Computed values

monoclinic Ge₂Sb₂Te₅ [Cm, monoclinic], (100) biaxial strain, ε = +1.2% | DFT (r2SCAN) | energy relative to the unstrained cell 2.327 meV/atom | mean in-plane stress, positive in tension 0.968 GPa